Relaxed structures from a DFT study of S on Si's site at the perfect 60° dislocation in Si (Fd-3m)

They can include metastable forms and reference structures, such as a clean host or a free molecule. Learned potentials proposed many of the starting structures, and made any amorphous part.

The defect in the dipole's cell (SSi575), relaxed in r2SCAN:
576
Lattice="18.2425 -18.9558 -1.0481 21.6862 18.9558 0.6063 0 0 15.3992" pbc="T T T"
Si 26.057 0.535 -0.253
Si 23.911 -0.366 -0.237
Si 22.125 -3.535 -0.053
Si 17.627 -2.759 -0.068
Si 19.826 -16.197 0.015
Si 22.111 -15.396 0.024
Si 20.06 -6.708 0.043
Si 22.273 -5.901 0.038
Si 15.478 -3.598 0.004
Si 24.337 -2.704 -0.046
Si 15.483 -15.423 0.074
Si 15.638 -13.075 0.138
Si 22.278 -13.025 0.071
Si 24.551 -12.255 0.108
Si 17.846 -12.243 0.09
Si 17.895 -9.883 0.105
Si 24.601 -9.856 0.102
Si 20.107 -9.073 0.078
Si 13.501 -6.837 0.145
Si 26.855 -6.61 0.104
Si 15.641 -5.951 0.085
Si 11.299 -3.188 0.14
Si 29.11 -3.222 0.087
Si 13.539 -9.155 0.177
Si 26.854 -9.045 0.155
Si 29.098 -5.703 0.169
Si 11.341 -9.889 0.344
Si 10.893 -0.939 0.328
Si 31.562 -2.63 0.384
Si 9.129 -6.157 0.478
Si 38.808 -0.423 0.525
Si 6.916 -6.805 0.597
Si 9.145 -3.868 0.584
Si 32.374 -0.356 0.593
Si 34.604 0.404 0.593
Si 34.948 2.748 0.741
Si 4.995 -2.751 0.756
Si 30.802 3.84 0.944
Si 33.026 6.761 0.89
Si 5.439 -0.413 0.971
Si 7.713 0.31 1.038
Si 1.156 0.413 0.979
Si 30.811 6.124 1.009
Si 8.399 2.623 1.132
Si 28.602 9.84 1.129
Si 28.676 3.064 1.28
Si 10.838 3.296 1.337
Si 10.839 5.753 1.29
Si 26.468 6.735 1.273
Si 13.085 9.073 1.309
Si 26.417 9.072 1.273
Si 24.308 13.06 1.346
Si 17.672 5.915 1.425
Si 24.29 5.951 1.385
Si 13.09 6.645 1.353
Si 19.883 6.713 1.42
Si 19.836 9.075 1.396
Si 15.343 9.868 1.372
Si 22.047 9.879 1.369
Si 22.099 12.238 1.395
Si 15.394 12.262 1.377
Si 17.668 13.024 1.417
Si 24.464 15.413 1.42
Si 29.175 0.826 1.49
Si 15.616 2.729 1.486
Si 22.295 2.752 1.525
Si 17.823 3.55 1.502
Si 24.43 3.611 1.479
Si 17.842 15.391 1.473
Si 20.127 16.191 1.482
Si 13.973 -0.457 1.67
Si 20.564 -0.403 1.696
Si 16.11 0.391 1.653
Si 22.751 0.417 1.683
Si 27.181 -0.291 1.77
Si 18.764 -3.559 1.87
Si 25.552 -3.485 1.917
Si 14.376 -2.808 1.923
Si 20.95 -2.75 1.852
Si 16.525 -16.232 1.98
Si 18.761 -15.395 1.952
Si 18.932 -13.034 2.005
Si 21.171 -12.231 1.997
Si 21.223 -9.862 2.003
Si 16.802 -9.091 2.037
Si 23.461 -9.068 2.017
Si 16.745 -6.738 2.009
Si 23.426 -6.687 1.976
Si 18.929 -5.92 1.961
Si 25.66 -5.868 2.01
Si 12.366 -3.911 2.046
Si 27.795 -2.6 1.976
Si 14.588 -12.254 2.076
Si 14.619 -9.919 2.098
Si 27.975 -9.901 2.101
Si 30.23 -6.591 2.122
Si 12.437 -6.194 2.123
Si 10.238 -9.169 2.307
Si 32.528 -5.88 2.255
Si 32.663 -3.499 2.305
Si 10.231 -6.869 2.366
Si 35.011 -2.763 2.368
Si 31.334 0.694 2.437
Si 5.87 -5.977 2.545
Si 8.127 -2.959 2.545
Si 35.572 -0.442 2.503
Si 37.818 0.38 2.488
Si 5.942 -3.648 2.646
Si 33.989 3.63 2.699
Si 10.846 -0.903 2.773
Si 31.793 2.958 2.809
Si 34.07 5.956 2.788
Si 2.197 -0.399 2.906
Si 4.484 0.405 2.94
Si 8.568 -0.674 2.957
Si 4.955 2.746 2.997
Si 29.718 6.823 2.979
Si 29.698 9.125 3.036
Si 7.3 3.472 3.059
Si 7.42 5.867 3.09
Si 27.56 6.012 3.209
Si 9.708 6.614 3.191
Si 11.963 9.924 3.212
Si 25.324 9.9 3.194
Si 25.355 12.234 3.244
Si 12.143 2.627 3.316
Si 27.66 3.682 3.306
Si 14.28 5.884 3.298
Si 21.004 5.92 3.348
Si 16.514 6.696 3.336
Si 23.186 6.739 3.306
Si 16.48 9.075 3.305
Si 23.136 9.088 3.287
Si 18.719 9.863 3.321
Si 18.776 12.231 3.338
Si 21.016 13.033 3.33
Si 18.982 2.751 3.448
Si 25.553 2.803 3.396
Si 14.387 3.499 3.374
Si 21.162 3.561 3.429
Si 21.196 15.392 3.395
Si 23.441 16.219 3.374
Si 12.685 0.307 3.497
Si 17.228 -0.419 3.614
Si 19.395 0.406 3.595
Si 23.908 -0.388 3.658
Si 26.065 0.493 3.676
Si 15.492 -3.599 3.847
Si 22.112 -3.548 3.8
Si 17.638 -2.763 3.786
Si 24.327 -2.733 3.814
Si 19.825 -16.195 3.869
Si 15.483 -15.428 3.921
Si 22.106 -15.391 3.875
Si 22.273 -13.024 3.921
Si 17.846 -12.248 3.941
Si 20.104 -9.08 3.928
Si 20.053 -6.714 3.892
Si 15.644 -5.954 3.94
Si 22.266 -5.915 3.889
Si 11.223 -3.003 3.855
Si 15.638 -13.074 3.982
Si 24.546 -12.258 3.957
Si 17.893 -9.887 3.956
Si 24.595 -9.864 3.952
Si 26.85 -9.062 4.009
Si 13.517 -6.873 4.049
Si 26.843 -6.636 3.961
Si 29.097 -5.748 4.026
Si 29.089 -3.298 3.97
Si 13.547 -9.183 4.057
Si 11.341 -9.904 4.201
Si 31.53 -2.649 4.214
Si 9.138 -6.102 4.319
Si 32.166 -0.336 4.336
Si 6.925 -6.763 4.444
Si 9.138 -3.803 4.411
Si 38.836 -0.434 4.4
Si 34.477 0.402 4.389
Si 5.021 -2.756 4.622
Si 34.946 2.737 4.589
Si 33.019 6.744 4.747
Si 1.155 0.416 4.835
Si 30.809 3.789 4.798
Si 5.539 -0.427 4.862
Si 30.805 6.086 4.868
Si 7.883 0.287 4.975
Si 8.432 2.628 4.993
Si 28.601 9.885 4.983
Si 10.844 5.758 5.144
Si 26.429 6.838 5.097
Si 26.398 9.151 5.108
Si 10.853 3.304 5.196
Si 24.291 5.949 5.221
Si 13.094 6.647 5.204
Si 13.086 9.074 5.159
Si 19.834 9.077 5.245
Si 15.346 9.861 5.225
Si 22.045 9.888 5.217
Si 22.099 12.245 5.245
Si 15.399 12.25 5.233
Si 24.317 13.05 5.197
Si 15.598 2.728 5.331
Si 28.718 2.964 5.281
Si 17.81 3.545 5.348
Si 24.438 3.596 5.303
Si 17.665 5.913 5.273
Si 19.878 6.712 5.268
Si 17.673 13.014 5.271
Si 17.85 15.377 5.332
Si 24.48 15.408 5.279
Si 20.131 16.184 5.336
Si 22.291 2.758 5.36
Si 13.841 -0.502 5.489
Si 20.54 -0.41 5.539
Si 16.006 0.38 5.481
Si 22.699 0.415 5.524
Si 18.761 -3.569 5.725
Si 20.943 -2.756 5.704
Si 27.243 -0.314 5.657
Si 16.515 -16.233 5.833
Si 18.756 -15.401 5.808
Si 23.417 -6.698 5.83
Si 18.931 -5.927 5.814
Si 12.294 -3.742 5.808
Si 25.538 -3.499 5.778
Si 14.379 -2.811 5.76
Si 27.786 -2.631 5.842
Si 18.927 -13.04 5.86
Si 14.596 -12.276 5.931
Si 21.167 -12.237 5.851
Si 21.218 -9.868 5.856
Si 16.802 -9.095 5.889
Si 23.456 -9.078 5.87
Si 16.748 -6.74 5.862
Si 12.389 -6.067 5.939
Si 25.651 -5.881 5.865
Si 14.631 -9.951 5.959
Si 27.974 -9.906 5.956
Si 30.231 -6.603 5.983
Si 10.24 -9.149 6.148
Si 32.525 -5.877 6.1
Si 32.652 -3.492 6.145
Si 10.223 -6.846 6.207
Si 34.999 -2.761 6.208
Si 35.501 -0.429 6.308
Si 37.777 0.383 6.319
Si 31.382 0.653 6.29
Si 5.886 -5.967 6.409
Si 8.189 -2.955 6.421
Si 29.095 0.877 6.391
Si 5.987 -3.636 6.515
Si 34.002 3.623 6.552
Si 34.075 5.949 6.641
Si 2.179 -0.401 6.747
Si 31.815 2.94 6.664
Si 4.446 0.414 6.756
Si 4.952 2.748 6.841
Si 29.706 6.844 6.816
Si 8.772 -0.73 6.917
Si 7.299 3.483 6.901
Si 7.418 5.872 6.937
Si 29.702 9.143 6.877
Si 27.499 6.166 7.029
Si 9.707 6.614 7.042
Si 27.566 3.884 7.078
Si 23.181 6.748 7.14
Si 23.136 9.096 7.131
Si 11.963 9.917 7.067
Si 25.326 9.905 7.066
Si 25.366 12.241 7.107
Si 12.146 2.596 7.176
Si 25.544 2.804 7.225
Si 14.385 3.489 7.229
Si 14.277 5.877 7.152
Si 21.001 5.922 7.194
Si 16.513 6.691 7.189
Si 16.479 9.071 7.159
Si 18.719 9.859 7.174
Si 18.775 12.226 7.194
Si 21.014 13.027 7.185
Si 23.43 16.215 7.219
Si 18.975 2.751 7.29
Si 21.154 3.561 7.267
Si 21.191 15.386 7.25
Si 17.205 -0.419 7.431
Si 12.752 0.28 7.421
Si 19.375 0.404 7.429
Si 23.808 -0.395 7.487
Si 25.946 0.454 7.471
Si 17.624 -2.76 7.63
Si 19.826 -16.202 7.721
Si 22.11 -15.4 7.728
Si 20.048 -6.72 7.747
Si 22.259 -5.919 7.742
Si 15.476 -3.599 7.703
Si 22.102 -3.554 7.653
Si 24.309 -2.729 7.665
Si 15.476 -15.436 7.782
Si 15.632 -13.085 7.844
Si 22.275 -13.03 7.773
Si 17.839 -12.251 7.794
Si 24.549 -12.263 7.811
Si 17.888 -9.892 7.809
Si 24.595 -9.867 7.805
Si 20.1 -9.083 7.781
Si 13.5 -6.838 7.846
Si 26.843 -6.635 7.814
Si 15.641 -5.953 7.786
Si 29.09 -3.29 7.829
Si 11.301 -3.185 7.842
Si 13.539 -9.156 7.878
Si 26.85 -9.062 7.862
Si 29.095 -5.743 7.882
Si 11.339 -9.888 8.044
Si 10.896 -0.936 8.029
Si 31.538 -2.641 8.061
Si 9.13 -6.15 8.183
Si 38.797 -0.425 8.249
Si 32.222 -0.341 8.206
Si 6.917 -6.797 8.305
Si 9.146 -3.863 8.288
Si 34.497 0.392 8.254
Si 34.941 2.726 8.447
Si 4.997 -2.752 8.459
Si 30.784 3.835 8.615
Si 33.019 6.763 8.586
Si 5.444 -0.415 8.675
Si 7.716 0.31 8.74
Si 1.151 0.409 8.693
Si 30.805 6.119 8.704
Si 29.023 0.924 8.844
Si 8.4 2.623 8.834
Si 28.598 9.85 8.843
Si 28.614 3.174 8.991
Si 10.839 3.296 9.039
Si 10.839 5.753 8.992
Si 26.419 6.819 8.997
Si 13.086 9.073 9.013
Si 26.393 9.133 8.988
Si 24.31 13.054 9.049
Si 24.404 3.62 9.111
Si 17.671 5.915 9.124
Si 24.268 5.962 9.061
Si 13.091 6.644 9.055
Si 19.883 6.712 9.119
Si 19.836 9.074 9.097
Si 15.344 9.866 9.077
Si 22.048 9.879 9.07
Si 22.1 12.236 9.096
Si 15.394 12.26 9.085
Si 17.669 13.022 9.122
Si 24.467 15.408 9.123
Si 15.614 2.728 9.185
Si 22.271 2.757 9.203
Si 17.821 3.549 9.201
Si 17.838 15.39 9.183
Si 20.124 16.189 9.188
Si 13.973 -0.459 9.371
Si 20.51 -0.41 9.397
Si 27.147 -0.271 9.422
Si 16.11 0.389 9.354
Si 22.675 0.417 9.386
Si 18.752 -3.568 9.572
Si 25.541 -3.478 9.625
Si 14.375 -2.811 9.624
Si 20.934 -2.753 9.554
Si 16.514 -16.237 9.687
Si 18.754 -15.4 9.656
Si 18.929 -13.038 9.707
Si 21.168 -12.233 9.699
Si 21.222 -9.864 9.705
Si 16.79 -9.102 9.74
Si 23.459 -9.069 9.719
Si 16.736 -6.749 9.712
Si 23.422 -6.688 9.679
Si 18.921 -5.928 9.665
Si 25.655 -5.864 9.714
Si 12.365 -3.915 9.746
Si 27.778 -2.579 9.68
Si 14.564 -12.272 9.776
Si 14.605 -9.936 9.8
Si 27.975 -9.904 9.808
Si 30.228 -6.594 9.839
Si 12.434 -6.199 9.823
Si 10.231 -9.177 10.007
Si 32.521 -5.867 9.957
Si 32.639 -3.479 10.004
Si 31.131 0.688 10.01
Si 10.23 -6.875 10.069
Si 34.986 -2.756 10.066
Si 8.128 -2.956 10.248
Si 35.462 -0.421 10.196
Si 37.748 0.383 10.189
Si 5.869 -5.974 10.253
Si 5.943 -3.646 10.35
Si 33.934 3.598 10.385
Si 10.849 -0.904 10.475
Si 31.73 2.9 10.479
Si 34.042 5.925 10.482
Si 2.201 -0.402 10.611
Si 4.487 0.405 10.643
Si 8.572 -0.674 10.659
Si 4.957 2.745 10.7
Si 29.705 6.799 10.68
Si 29.698 9.106 10.741
Si 7.302 3.471 10.762
Si 7.421 5.866 10.793
Si 27.522 6.064 10.904
Si 9.709 6.612 10.895
Si 11.962 9.922 10.92
Si 25.316 9.912 10.924
Si 12.145 2.627 11.018
Si 25.491 2.846 11.027
Si 27.593 3.75 10.996
Si 14.282 5.882 11
Si 20.999 5.92 11.05
Si 16.517 6.694 11.039
Si 23.183 6.733 11.004
Si 16.482 9.074 11.009
Si 23.134 9.083 10.988
Si 18.722 9.86 11.023
Si 18.777 12.228 11.041
Si 25.351 12.242 10.961
Si 21.018 13.028 11.033
Si 18.981 2.749 11.147
Si 14.391 3.498 11.076
Si 21.161 3.562 11.124
Si 21.197 15.388 11.098
Si 23.442 16.214 11.076
Si 12.688 0.306 11.2
Si 17.218 -0.426 11.323
Si 23.864 -0.368 11.327
Si 19.381 0.402 11.309
Si 25.988 0.552 11.29
Si 15.482 -3.615 11.549
Si 22.11 -3.538 11.499
Si 17.629 -2.772 11.489
Si 24.317 -2.699 11.508
Si 19.825 -16.195 11.567
Si 15.457 -15.431 11.618
Si 22.107 -15.389 11.575
Si 22.276 -13.021 11.621
Si 17.839 -12.25 11.64
Si 20.104 -9.077 11.628
Si 20.056 -6.712 11.594
Si 15.627 -5.975 11.641
Si 22.268 -5.903 11.589
Si 11.223 -3.005 11.556
Si 15.627 -13.078 11.68
Si 24.548 -12.253 11.658
Si 17.891 -9.889 11.656
Si 24.598 -9.856 11.653
Si 26.851 -9.051 11.712
Si 13.497 -6.905 11.749
Si 26.846 -6.619 11.663
Si 29.089 -5.725 11.733
Si 29.078 -3.262 11.671
Si 13.51 -9.226 11.756
Si 11.298 -9.978 11.896
Si 31.496 -2.631 11.915
Si 9.137 -6.106 12.02
Si 31.958 -0.28 12.026
Si 6.926 -6.771 12.146
Si 9.138 -3.805 12.112
Si 38.812 -0.429 12.083
Si 34.347 0.423 12.096
Si 5.021 -2.753 12.323
Si 34.908 2.739 12.282
Si 32.941 6.648 12.439
Si 1.14 0.418 12.526
Si 30.616 3.553 12.473
Si 5.544 -0.426 12.563
Si 30.717 5.911 12.553
Si 7.886 0.288 12.676
Si 8.434 2.628 12.694
Si 28.602 9.875 12.684
Si 28.486 2.568 12.809
Si 10.846 5.757 12.846
Si 26.435 6.819 12.831
Si 26.402 9.137 12.83
Si 10.855 3.304 12.897
Si 24.288 5.947 12.925
Si 13.096 6.646 12.905
Si 13.088 9.073 12.862
Si 19.836 9.072 12.949
Si 15.345 9.867 12.925
Si 22.048 9.878 12.922
Si 22.101 12.237 12.948
Si 15.395 12.26 12.932
Si 24.315 13.053 12.91
Si 15.604 2.726 13.034
Si 24.435 3.598 12.995
Si 17.669 5.91 12.977
Si 19.882 6.708 12.974
Si 17.67 13.019 12.969
Si 17.841 15.385 13.025
Si 24.481 15.409 12.985
Si 20.124 16.186 13.032
Si 22.29 2.764 13.061
Si 17.819 3.542 13.054
Si 13.84 -0.506 13.194
Si 20.553 -0.405 13.248
Si 27.403 0.189 13.203
Si 16.005 0.376 13.19
Si 22.715 0.426 13.227
Si 18.763 -3.567 13.426
Si 20.944 -2.751 13.406
Si 16.51 -16.227 13.523
Si 18.755 -15.394 13.501
Si 21.175 -12.221 13.548
Si 23.453 -6.644 13.527
Si 18.93 -5.925 13.513
Si 12.292 -3.752 13.508
Si 25.604 -3.36 13.454
Si 14.376 -2.817 13.461
Si 27.849 -2.344 13.481
Si 18.933 -13.031 13.555
Si 14.584 -12.28 13.626
Si 21.234 -9.846 13.554
Si 16.797 -9.097 13.586
Si 23.476 -9.04 13.568
Si 16.747 -6.742 13.561
Si 12.383 -6.079 13.637
Si 25.696 -5.787 13.559
Si 14.624 -9.956 13.656
Si 27.977 -9.9 13.654
Si 30.228 -6.59 13.682
Si 10.231 -9.175 13.842
Si 32.521 -5.861 13.797
Si 32.648 -3.469 13.843
Si 10.219 -6.867 13.902
Si 34.995 -2.75 13.903
Si 35.471 -0.413 13.982
Si 37.76 0.39 14.001
Si 5.886 -5.968 14.106
Si 8.189 -2.956 14.12
Si 5.987 -3.636 14.213
Si 31.45 0.665 14.155
Si 33.966 3.617 14.244
Si 34.06 5.94 14.335
Si 2.178 -0.397 14.434
Si 4.446 0.417 14.449
Si 31.758 2.963 14.369
Si 4.955 2.751 14.538
Si 29.709 6.792 14.499
Si 8.771 -0.731 14.616
Si 7.3 3.486 14.6
Si 7.42 5.875 14.636
Si 29.698 9.102 14.566
Si 27.617 3.679 14.713
Si 27.545 6.006 14.701
Si 9.708 6.619 14.741
S 29.466 0.114 14.839
Si 23.142 9.085 14.838
Si 11.964 9.926 14.765
Si 25.332 9.894 14.779
Si 25.368 12.234 14.814
Si 12.147 2.595 14.877
Si 14.387 3.488 14.929
Si 14.278 5.875 14.852
Si 21.009 5.918 14.903
Si 16.513 6.69 14.888
Si 23.193 6.734 14.856
Si 16.479 9.071 14.857
Si 18.718 9.859 14.872
Si 18.774 12.227 14.89
Si 21.013 13.027 14.882
Si 21.189 15.386 14.943
Si 23.427 16.22 14.916
Si 18.989 2.751 14.998
Si 25.511 2.836 14.963
Si 21.173 3.559 14.981
Si 17.218 -0.417 15.137
Si 12.749 0.278 15.122
Si 19.393 0.404 15.139
